## Sc$_{5}$SiTe$_{4}$ in #87, biaxially strained by +3% in the (001) plane
PET-OMAD-S (machine-learned potential) results
volume per atom: 24.7 Å^3/atom

## NbCrTi$_{4}$Si$_{2}$C$_{8}$ in #6
HSE06 results
volume per atom: 12.2 Å^3/atom